DFT results

| crystal | space group | case | theory | remark | result |
|---|---|---|---|---|---|
| ZrSnO$_{4}$ | I4$_{1}$md, tetragonal | - | GW (G0W0@r²SCAN) | - | computed VBM–CBM gap 4.23 eV |
| Cd$_{5}$Hg$_{2}$Te$_{7}$ | Cm, monoclinic | neutral mercury monovacancy (V$_\text{Hg}$) (site 1 of 2), calculated in a cell of 42 atoms | HSE06 | doubtful | computed maximum bandgap in the neighbourhood of the Fermi energy 0.672 eV |
| stannite-type Cu$_{2}$ZnSiTe$_{4}$ | - | substitutional tin impurity at the silicon site (Sn$_\text{Si}$), 1/4 substitution | r²SCAN | - | unit-cell edge length a 6.017 Å; c 11.98 Å; average of the 4 shortest interatomic distances from the doping site 2.776 Å; relative change in mean atomic volume 1.942 % |
| YIn$_{2}$GaAl$_{3}$N$_{7}$ | Cm, monoclinic | - | r²SCAN | - | mixing enthalpy with respect to Cm In$_{3}$GaAl$_{3}$N$_{7}$ and Cm Y$_{3}$GaAl$_{3}$N$_{7}$ -2.884 meV per atom |
| HfMnO$_{4}$ | P2/c, monoclinic | neutral oxygen monovacancy (V$_\text{O}$) (next to 1 Hf and 2 Mn), calculated in a cell of 24 atoms | DD-r²SCANH | not the ground state | computed maximum bandgap in the neighbourhood of the Fermi energy 1.952 eV; computed occupied-unoccupied gap 1.952 eV; M$_{tot}$ per cell 14 Bohr magnetons; maximum local spin moment 3.338 Bohr magnetons |
| Co$_{3}$PdNi$_{2}$ (11$\bar{2}$0) | P3m1, trigonal | t$_{film}$ = 7.6 Å | HSE06 | - | magnetic moment per atom 1.36 μB/atom |
| PdSn$_{6}$Bi$_{2}$ | P31m, trigonal | substitutional lead impurity at the bismuth site (Pb$_\text{Bi}$), 1/6 substitution | HSE06 | doubtful: it includes the strain energy of another functional's geometry | ΔE$_{sub}$ -0.10 eV |
| HfTiZnN | Cmcm | - | r²SCAN | - | unit-cell edge length a 3.138 Å; unit-cell edge length b 16.71 Å; c 4.163 Å; volumetric mass density 9.302 g/cm3; average distance from each atom to its closest neighbor 2.215 Å; mean interatomic distance between titanium and its 4 nearest neighbouring atoms 2.103 Å |
| Co$_{5}$Cu (11$\bar{2}$0) | P$\bar{6}$m2, hexagonal | t$_{film}$ = 4.9 Å | PBEsol | - | specific surface energy 2.80 J m-2 |
| SrVSbO6 | Cm | - | vdW-DF2 | - | formation energy -2.30 eV/atom |
| TiS | P63/mmc | (11-20) surface, 14.4 Å film | PBEsol | - | specific surface energy 1.48 J m-2 |
| Cs$_{2}$BaCd$_{2}$Se$_{4}$ | C2/m, monoclinic | - | PBEsol | doubtful | harmonic mean of the directional hole effective masses 1.167 m₀ |
| Cs$_{2}$PdS$_{2}$ (010) | Immm, orthorhombic | t$_{film}$ = 7.4 Å | HSE12s | - | computed VBM–CBM gap 2.11 eV |
| Y2ScAlO6 | P21/c | (010) surface, 11.1 Å film | r²SCAN | - | ionization potential 6.31 eV |
| Si3C | P-6m2 | (11-20) surface, 8.5 Å film | r²SCAN | - | ionization potential 4.88 eV |
| ScRu$_{3}$Sn$_{2}$ (10$\bar{1}$0) | P$\bar{3}$m1, trigonal | t$_{film}$ = 11.7 Å | r²SCAN | - | specific surface energy 2.10 J m-2 |
| MgLu$_{2}$TiO$_{6}$ | R$\bar{3}$, rhombohedral | - | PBEsol | - | computed VBM–CBM gap 3.34 eV |
| ZrGe2Si3N8 | Imm2 | C substituting for N (next to 1 Ge and 3 Si), 1 in 16 | vdW-DF-cx | doubtful: it includes the strain energy of another functional's geometry | ΔE$_{sub}$ 3.64 eV |
| NiAgIn$_{2}$ (010) | Imm2, orthorhombic | t$_{film}$ = 8.6 Å | r²SCAN | doubtful: the cells may differ in a second way, such as a distortion that only some of them made, so their differences needn't come from the stated change | WF 3.92 eV |
| Ga$_{6}$N$_{3}$P$_{2}$As | Pm, monoclinic | neutral nitrogen monovacancy (V$_\text{N}$) (site 2 of 3), calculated in a cell of 24 atoms | PBEsol | - | electronic density of states near the Fermi level (within about 0.4 eV) 0.133 states/eV per atom |
| Ni$_{3}$Sn$_{2}$Sb$_{2}$ (010) | Cm, monoclinic | t$_{film}$ = 6.0 Å | HSE06 | - | WF 4.57 eV |
| Ni$_{7}$Sn | Fm$\bar{3}$m, cubic | neutral nickel monovacancy (V$_\text{Ni}$) (next to 12 Ni), calculated in a cell of 32 atoms | r²SCAN+rVV10 | - | electronic density of states near the Fermi level (within about 0.4 eV) 0.949 states/eV per atom; electron spin polarization in an energy window around E$_{F}$ -64.84 %; M$_{tot}$ per cell 14.43 Bohr magnetons; maximum local spin moment 0.963 Bohr magnetons |
| CaGeO3 perovskite | Pnma | (100) surface, 10.6 Å film | vdW-DF3-opt2 | - | computed E$_{g}$ (direct) 1.780 eV |
| MgSnAt$_{4}$ | C2/m, monoclinic | atomically thin sheet, 1-layer slab | PET-MAD-S 1.6+D3(BJ) (machine-learned potential) | - | energy of cleavage 0.18 J m-2 |
| Cd$_{2}$ZnSeTe$_{2}$ | Cm, monoclinic | - | PBEsol | - | lowest Γ-point phonon frequency excluding acoustic modes (imaginary reported as negative) 39.07 cm⁻¹ |
| Ca5Ge3H | I4/mcm | neutral Ge vacancy (9-fold site), 36-atom cell, from the pure elements | LDA | doubtful: it includes the strain energy of another functional's geometry | E$_{form}$ 1.37 eV |
| Mn$_{3}$Sn (10$\bar{1}$0) | P6$_{3}$/mmc, hexagonal | t$_{film}$ = 9.3 Å | PBEsol | doubtful | specific surface energy 1.27 J m-2 |
| perovskite RbCuF$_{3}$ | I4/mcm, tetragonal | - | HSE06 | - | bulk modulus B 35 GPa |
| SnSi$_{3}$CGe$_{3}$ | Pmm2, orthorhombic | substitutional boron impurity at the carbon site (B$_\text{C}$), 1/4 substitution | HSE06 | doubtful: it includes the strain energy of another functional's geometry | ΔE$_{sub}$ -1.20 eV |
| Zr5Ni4Al | P4/m | V substituting for Zr (4-fold site), 1 in 15 | r²SCAN+rVV10 | - | electronic density of states near the Fermi level (within about 0.4 eV) 0.722 states/eV per atom; electron spin polarization in an energy window around E$_{F}$ 2.20 %; M$_{tot}$ per cell 2.982 Bohr magnetons; maximum local spin moment 2.647 Bohr magnetons |
| Mn$_{3}$Co$_{2}$Te$_{6}$ | R$\bar{3}$, rhombohedral | - | PBEsol | - | volumetric mass density 7.989 g/cm3; average distance from each atom to its closest neighbor 2.600 Å; unit-cell edge length a 6.688 Å; c 16.87 Å; mean interatomic distance between cobalt and its 7 nearest neighbouring atoms 2.621 Å; mean interatomic distance between manganese and its 7 nearest neighbouring atoms 2.702 Å |
| CaAu$_{2}$Ge$_{2}$ | I4/mmm, tetragonal | substitutional antimony impurity at the germanium site (Sb$_\text{Ge}$), 1/10 substitution | r²SCAN+SOC | - | electronic density of states near the Fermi level (within about 0.4 eV) 0.285 states/eV per atom |